Simulation summary

## NaCl-type cadmium selenide
PBEsol results
density of states within about 0.4 eV of the Fermi level: 0.338 states/eV per atom

## Mg5ZnS5Se (R3)
HSE06 results
energy of formation: -1.4 eV/atom

## FrRb2Br3 (P-3m1), neutral Fr vacancy defect, 24-atom host supercell, chemical potentials taken from the elemental phases
PBEsol results
defect formation energy: 4.7 eV

## VW2Si6 (I4/mmm)
PET-MAD-S 1.6 (machine-learned potential) results
remark: without LO-TO splitting
top optical phonon: 453 cm-1

## Ta2CuCo3Al3 (Amm2)
r2SCAN results
energy of formation: -0.2 eV/atom

## BaPdCuSb2 (P4/nmm), (100) slab, 4.7 Å slab
TM results
calculated band gap: 0.0 eV

## Sr2BiSbO2Te3 (Cm)
MACE-MPA-0+D3(BJ) (machine-learned potential) results
shear modulus (Hill average): 21.06 GPa
Young's modulus (Hill average): 53.27 GPa
highest zone-centre vibration of the computed cell: 568.5 cm⁻¹
energy of mixing from Sr2Bi2O2Te3 and Sr2Sb2O2Te3 in the C2/m structure: -3.508 meV/atom
Poisson's ratio (Hill average): 0.265
longitudinal speed of sound in a polycrystal: 3.223 km/s

## Zr2Ti2CrN5 (R3m), neutral Zr vacancy defect (site 2 of 2), 40-atom host supercell
SCAN+rVV10 results
density of states within about 0.4 eV of the Fermi level: 0.294 states/eV per atom
spin polarisation near the Fermi level: -6.00 %
largest spin moment on one atom: 2.690 μB

## CaAg2Ga (R-3m), (10-10) slab, 7.8 Å slab
r2SCAN results
work function: 3.6 eV

## Ta2RuPt (I4/mmm), neutral Ta vacancy, 32-atom cell, from the pure elements
r2SCAN results
defect formation energy: 2.4 eV

## Ti2Au (I4/mmm), neutral Ti vacancy defect, in the titanium-rich limit, using a cell of 27 atoms
r2SCAN results
defect formation energy: 2.9 eV

## RhNiCuZn (F-43m), (110) surface, 6.1 Å film
LDA results
net moment: 0.1 μB/atom

## CdHg4Se2Te3 (R3m)
PBEsol results
remark: without LO-TO splitting
top optical phonon: 167 cm-1

## Cs2HgF6 (Fm-3m), neutral F vacancy defect, 36-atom host supercell
HSE06 results
remark: doubtful: the run may have ended in a false, metastable or unconverged electronic or spin state
density of states within about 0.4 eV of the Fermi level: 0.534 states/eV per atom

## stannite copper cadmium germanium selenide (I-42m), Ru on the Cd site, substitution level 1/4
r2SCAN results
lattice constant a: 5.766 Å
lattice constant c: 10.94 Å
mean distance from the doped site to its 4 nearest neighbours: 2.380 Å
change in volume per atom: -1.559 %

## 3R-copper indium oxide
GW (G0W0@r2SCAN) results
calculated widest gap near the Fermi level: 1.728 eV
calculated gap between filled and empty levels: 1.728 eV

## Sr3Au2Ge2 (C2/m), (001) slab, 7.2 Å slab
PBEsol results
work function: 3.0 eV

## MgNi2Cu3 (C2/m), Pt on the Cu site, substitution level 1/18
optB86b-vdW results
density of states within about 0.4 eV of the Fermi level: 0.654 states/eV per atom

## Ga3Al2N3As2 (R3m)
rev-vdW-DF2 results
remark: doubtful: it includes the strain energy of another functional's geometry
energy of formation: -0.4 eV/atom

## GaAl6P3As4 (P-1), neutral P-on-As antisite defect (next to 5 Al and 1 Ga), 28-atom host supercell, chemical potentials taken from the elemental phases
LDA results
remark: doubtful: it includes the strain energy of another functional's geometry
defect formation energy: -0.2 eV

## MgHf5N6 (C2/m), (010) slab, 14.2 Å slab
r2SCAN results
work function: 3.4 eV

## SnGeSe4 (P-42c), (101) slab, 10.1 Å slab
PET-OMAD-S (machine-learned potential) results
surface energy: 0.2 J/m2

## Sr2Pt4CuAl3 (P-4m2), Ga on the Al site (4-fold site), substitution level 1/12
r2SCAN+rVV10+SOC results
remark: doubtful: it includes the strain energy of another functional's geometry
substitution energy: 0.2 eV

## Mg4NiAu2 (R-3m), (10-10) slab, 6.4 Å slab
LDA results
work function: 3.8 eV